Simulation summary

1. orthorhombic Sc2Se3 [Immm], uniaxial strain ε = -0.5% along [010]: PET-OMat-S (machine-learned potential) (remark: without LO-TO splitting) highest optical phonon frequency at Γ 266 1/cm
2. tetragonal Ru2MoSi [P4/mmm]: rSCAN mean density of states in a window of roughly ±0.2 eV centred on EF 0.543 states/eV per atom, ⟨vF⟩ 5.534 10⁵ m/s
3. orthorhombic CuSbS [Pmn2_1]: PBEsol bulk modulus B0 86 GPa
4. trigonal CrK2O2 [P-3m1]: PBEsol+DMFT computed Eg 0.00 eV
5. cubic ZnCaRb2F6 [Fm-3m]: PBEsol0 computed Eg (direct) 8.905 eV
6. tetragonal Mo3V4Ti [P4/mmm]: HSE06 computed Eg 0.00 eV
7. monoclinic ordered Ga0.25Al0.75As0.5Sb0.5 [Cm]: PET-OMAD-S (machine-learned potential) volume 25.8 A^3/atom
8. rhombohedral ordered InP0.25As0.5Sb0.25 [R3m]: PET-OMat-S (machine-learned potential) c44 20.19 GPa, Poisson's ratio (Hill) 0.288, empirical Vickers hardness estimate 3.376 GPa, vL (polycrystal) 3.806 km s⁻¹, isotropic aggregate VS 2.076 km s⁻¹, θD^el 220.7 K
9. orthorhombic ordered Hg0.8Mg0.2S0.8Te0.2 [Imm2]: HSE06 computed Eg 0.36 eV
10. InHgBi2As2 [Pm]: HSE06 computed Eg 0.00 eV
11. orthorhombic ordered Zr0.5Ti0.5RuN2 [Pmmm]: HSEsol highest spin moment of any atom 0.243 μB
12. rhombohedral AlTe [R-3m]: r2SCANh computed Eg (direct) 2.484 eV